According to DFT (LDA), the (0 0 1) facet of Li$_{4}$NH (I4$_{1}$/a) (film thickness 4.9 Å) has a surface energy of 0.97 J/m2.
At the hybrid DFT (HSE06) level, the (11$\bar{2}$0) facet of ordered Hg$_{0.5}$Zn$_{0.5}$Te (P3m1) (film thickness 8.9 Å) shows a calculated E$_{g}$ of 2.04 eV.